Computed values

| crystal | space group | method | result |
|---|---|---|---|
| Y2NiPdO6 | C2/m | HSE | calculated band gap 2.93 eV |
| C4H9ClO2S | P21/c | r2SCAN+rVV10 shifted to the HSE06 gap | onset of direct absorption at 1 per μm 6.12 eV; calculated onset above band gap 0.03 eV; onset of direct absorption at 10 per μm 6.37 eV; direct absorption at 589 nm 0.00 per μm; efficiency of an ideal solar cell 0.5 μm thick by direct absorption 0.0 % |
| hexagonal Ba7Br2Cl12 | P-6 | r2SCAN+rVV10 | shear modulus 13.1 GPa; Young's modulus 34.8 GPa; Poisson ratio 0.33; density 4.06 g/cm³; hydrostatic bulk modulus 34.7 GPa; universal anisotropy index 0.06 |
| orthorhombic Ga3HfIr2NiZr2 | Amm2 | r²SCAN | interband ε2 (0.5 eV) 34; interband ε2 (0.75 eV) 25; interband ε2 (1 eV) 24; interband ε2 (1.25 eV) 31; interband ε2 (1.5 eV) 32; interband ε2 (2 eV) 24 |
| orthorhombic BaCa2Zn2 | Cmmm | r²SCAN | interband ε2 (0.5 eV) 48; interband ε2 (0.75 eV) 32; interband ε2 (1 eV) 24; interband ε2 (1.25 eV) 19; interband ε2 (1.5 eV) 12; interband ε2 (2 eV) 8.4 |
| half-Heusler ZrIrAs | F-43m | r²SCAN | distance to the next valence band 0.00 eV |
| monoclinic GaOSY3 | P21/m | r²SCAN | mean Bader charge (Y) 1.77 e; mean Bader charge (Ga) -2.25 e; mean Bader charge (O) -1.46 e; mean Bader charge (S) -1.60 e |
| monoclinic Cr3F12NaTl2 | C2/m | r2SCAN+U | electrons per atom (filled shells, F 2p) 5.6; band centre from the valence band top (filled shells, F 2p) -3.73 eV |